DFT results

crystal  symmetry  theory  remark  result  experiment
monoclinic ZnNiSi2O6  C2/c  r²SCAN+U  -  calculated least direct gap 4.16 eV  -
PbCu4(SeO3)4Br2  C2/c  HSE06  -  calculated least direct gap 2.76 eV; calculated band gap with spin-orbit coupling 2.59 eV  -
tetragonal MnCrTiO6  P4_2nm  HSE06  -  calculated least direct gap 1.81 eV  -
Cs3TmBi2Se6  C2/m  HSE06  4f levels left out  calculated least direct gap 2.37 eV  -
monoclinic Y2ZnPdO6  P2_1/c  HSE06  -  calculated least direct gap 3.12 eV; calculated band gap with spin-orbit coupling 3.10 eV  -
monoclinic C8H13Br2NO4  P2_1  HSE06  -  calculated least direct gap 4.58 eV; calculated band gap with spin-orbit coupling 4.53 eV  -
paraelectric LiNbO3  -  r2SCAN  -  calculated least direct gap 3.09 eV  LiNbO3 (R3c): smallest direct gap 4.3 eV (single crystal, 298 K, direct transition)
monoclinic CrMoF5  P2_1/c  HSE06  -  calculated least direct gap 3.98 eV  -
RbPtO2  Cmcm  HSE06  -  calculated least direct gap 1.67 eV  -
CuSO4  P-1  HSE06  -  calculated least direct gap 3.88 eV  -
triclinic C28H12F4N4O2S2  P-1  HSE06  -  calculated least direct gap 0.78 eV; calculated band gap with spin-orbit coupling 0.76 eV  -
trigonal Tl3CdMn2Cl9  P-3m1  r²SCAN+U+rVV10  -  calculated least direct gap 3.53 eV; calculated band gap with spin-orbit coupling 3.51 eV  -
monoclinic CoBr2·2H2O  C2/m  HSE06  -  calculated least direct gap 4.04 eV  -
triclinic LiV(PO4)F  P-1  r²SCAN+U  -  calculated least direct gap 1.75 eV  -
trigonal CaFePoO6  P-31c  HSE06  -  calculated least direct gap 2.00 eV; calculated band gap with spin-orbit coupling 1.87 eV  -
monoclinic UGeSe4  P2/m  HSE06  -  calculated least direct gap 0.91 eV; calculated band gap with spin-orbit coupling 0.58 eV; calculated least direct gap with spin-orbit coupling 0.72 eV  -
monoclinic Li2Ca2IrO6  C2/m  r2SCAN  -  calculated least direct gap 1.11 eV; calculated band gap with spin-orbit coupling 0.92 eV  -
rhombohedral K3Y3PuS8  R-3m  HSE06  -  calculated least direct gap 2.18 eV  -
cubic SiP2O7  Pa-3  HSE06  -  calculated least direct gap 7.94 eV; calculated band gap with spin-orbit coupling 7.94 eV  -
MnP4  Cc  HSE06  -  calculated least direct gap 1.75 eV; calculated band gap with spin-orbit coupling 1.72 eV  MnP4 (monoclinic 8-layer (8L), C2/c): band gap 0.28 eV (single crystal, thermal gap, twice the resistivity activation energy, resistivity vs temperature)
cubic Li4RhF7  F-43m  r2SCAN  -  calculated least direct gap 2.39 eV  -
monoclinic Na3Y2RhO6  C2/m  HSE06  -  calculated least direct gap 3.76 eV; calculated band gap with spin-orbit coupling 3.70 eV  -
cubic double perovskite Cs2BiCuBr6  -  HSE06  -  calculated least direct gap 2.83 eV; calculated band gap with spin-orbit coupling 1.34 eV; calculated least direct gap with spin-orbit coupling 1.92 eV  -
monoclinic BaAlUO5  C2/c  HSE06  -  calculated least direct gap 3.97 eV  -
triclinic C13H12BF2N3  P-1  HSE06  -  calculated least direct gap 2.63 eV; calculated band gap with spin-orbit coupling 2.56 eV  -
orthorhombic CsRbP3  Fmmm  HSE06  -  calculated least direct gap 1.39 eV; calculated band gap with spin-orbit coupling 1.34 eV  -
monoclinic U2(C2O4)F6·2H2O  C2/c  r²SCAN+U  -  calculated least direct gap 1.93 eV; calculated band gap with spin-orbit coupling 1.76 eV  -
LaScS3  Pnma  HSE06  -  calculated least direct gap 0.98 eV; calculated band gap with spin-orbit coupling 0.97 eV  -
PbThI6  P-31c  HSE06  -  calculated least direct gap 3.21 eV; calculated band gap with spin-orbit coupling 2.37 eV; calculated least direct gap with spin-orbit coupling 2.52 eV  -
trigonal RbKZn2Sb2  P-3m1  r²SCAN+rVV10  -  calculated least direct gap 1.00 eV; calculated band gap with spin-orbit coupling 0.82 eV  -
orthorhombic CuZnF4  Cmmm  HSE06  -  calculated least direct gap 3.98 eV  -
monoclinic Rb5OsO6  C2/m  HSE06  -  calculated least direct gap 1.39 eV  -